Computed values

Formula, Space group, Theory, Result
KAlTe2, I-4m2, HSEsol, calculated smallest valence-to-conduction band separation at the same k-point 2.30 eV; D_calc 4.15 g/cm^3
U2CoSb4, #115, r²SCAN+rVV10, formation enthalpy -0.48 eV/atom
LiMg2Ni3, R-3m, PBE, magnetization M 0.00 μB per atom
MgMnF4, #30, HSE06, "HSE06 band gap reduction on ferromagnetic spin alignment 0.72 eV; Eg (HSE06, FM) 4.94 eV"
LiCuO2, #12, HSE06, calculated smallest valence-to-conduction band separation at the same k-point 2.89 eV; D_calc 4.54 g/cm^3
U2BeSi4B3, #25, r²SCAN, highest magnetic moment on any atom 1.56 μB; saturation magnetization 0.00 T; Fermi-level spin polarization magnitude 0.0 %; energy of the lowest non-ferromagnetic order relative to the ferromagnetic state -51 meV per magnetic atom
TeS, #152, PBE, D_calc 4.31 g/cm^3; decomposition energy ΔEd (compound minus competing phases) 76 meV/atom; cohesive energy of the solid 2.66 eV/atom
LiRuO2F2, #109, r²SCAN, maximum altermagnetic spin splitting 1.06 eV; mean altermagnetic band splitting 0.238 eV; energy gain of the most stable altermagnetic configuration over the lowest non-altermagnetic one 83.1 meV per magnetic atom